Calculated properties

[DFT (r2SCAN)] titanium(III) nitride (TiN) (Fm3̄m, no. 225), under negative hydrostatic pressure (remark: not checked against measurements; run without spin, though a magnetic state lies lower at the highest stress; approximate; only a few wavevectors were tested): critical true stress σc (phonon instability occurs first) = 30.6 GPa, mean linear engineering strain at the first instability = 4.8 %